DFT results

With HSE06 (partly with r2SCAN force constants) + T-matrix and Boltzmann transport, we obtain for the Mg_{Ga} defect in alpha-Ga₂O₃ (direction-averaged, q = +1, n_def = 1e20 cm⁻³, carrier-phonon scattering not included) (remark: the same calculation in r2SCAN missed its lab check on dopants that give free carriers; the defect's scattering is probably a little low) a lattice thermal conductivity (LTC) at T = 200 K of 19.4 W m-1 K-1, a lattice thermal conductivity (LTC) at T = 400 K of 9.49 W m-1 K-1 and a lattice thermal conductivity (LTC) at T = 600 K of 6.46 W m-1 K-1.